DFT results

Crystal & Space group & Case & Theory & Remark & Result \\
\hline
rock salt MgO & - & defect pair of substitutional N on the O site and substitutional B on the Mg site (N$_{O}$–B$_{Mg}$), charge -1, spin 1/2, about Cs symmetry, nucleus: Mg with 5 O at 2.02 to 2.15 Å, 1 N at 2.09 Å and 1 B at 2.38 Å, 2.38 Å from the atom with the most spin & HSE06 & this charge is never the stable one & magnesium-25 quadrupole coupling constant eQV_zz/h -7.48 MHz; EFG asymmetry parameter η 0.65; site spin magnetisation (Voronoi-cell integration) 0.009 electrons; s-orbital spin population in the atom's PAW sphere 0.002 electrons; d-orbital spin population in the atom's PAW sphere 0.001 electrons \\
α-Al2O3 & R-3c & Mg on Al's site next to Zn on Al's site, charge 0, spin 1, about C1 symmetry, nucleus: Mg with 6 O at 1.93 to 2.07 Å, part of the defect, 1.99 Å from the atom with the most spin & PBEsol on HSE06 geometries & - & magnesium-25 quadrupole coupling constant eQV_zz/h -3.54 MHz; site spin magnetisation (Voronoi-cell integration) -0.002 electrons \\
4H-SiC & P63mc & Mg on Si's site next to N on C's site, 4H polytype, charge +1, spin 1, on the hexagonal site of C and the quasi-cubic site of Si, about Cs symmetry, nucleus: Mg with 1 N at 2.04 Å and 3 C at 2.13 to 2.14 Å, part of the defect, 2.13 Å from the atom with the most spin & DD-PBE0 on HSE06 geometries & - & magnesium-25 quadrupole coupling constant eQV_zz/h -8.18 MHz; site spin magnetisation (Voronoi-cell integration) 0.095 electrons \\
wurtzite GaN & P6$_{3}$mc & defect pair of substitutional Mg on the Ga site and substitutional Be on the Ga site (Mg$_{Ga}$–Be$_{Ga}$), charge -1, spin 1/2, about C1 symmetry, nucleus: Mg with 4 N at 2.01 to 2.21 Å, part of the defect, 2.21 Å from the atom with the most spin & DD-PBE0 on HSE06 geometries & - & magnesium-25 quadrupole coupling constant eQV_zz/h 15.2 MHz; site spin magnetisation (Voronoi-cell integration) 0.030 electrons \\
wurtzite AlN & P6$_{3}$mc & defect pair of substitutional Mg on the Al site and substitutional C on the N site (Mg$_{Al}$–C$_{N}$), charge 0, spin 1, about Cs symmetry, nucleus: Mg with 3 N at 1.99 Å and 1 C at 2.24 Å, part of the defect, 2.24 Å from the atom with the most spin & r²SCAN on HSE06 geometries & the ground state is unsure & magnesium-25 quadrupole coupling constant eQV_zz/h 19.8 MHz; site spin magnetisation (Voronoi-cell integration) 0.060 electrons \\